HfZrSb (space group No. 62) by r2SCAN meta-GGA => net magnetic moment 0.00 μB/atom